- Hf$_{2}$VS$_{4}$Te$_{2}$ (C2/m), two-dimensional (2D) nanosheet, 2-layer-thick film: rVV10 spin polarisation near the Fermi level 77.81 %, largest spin moment on one atom 1.420 μB
- Co-Ag-Cu compound Co$_{2}$AgCu (I4/mmm), (100) surface, 3.6 Å thick film: DFT (PBEsol) (remark: doubtful) spin polarisation near the Fermi level -62.91 %
- europium lanthanum iodide (EuLaI$_{4}$) (C2/c): hybrid DFT (HSE06) spin polarisation near the Fermi level 18.88 %, largest spin moment on one atom 6.994 μB
- silver chromium telluride (AgCrTe$_{2}$) (R$\bar{3}$m), (11$\bar{2}$0) surface, 3.9 Å thick film: r2SCAN+rVV10 spin polarisation near the Fermi level 100 %, largest spin moment on one atom 3.421 μB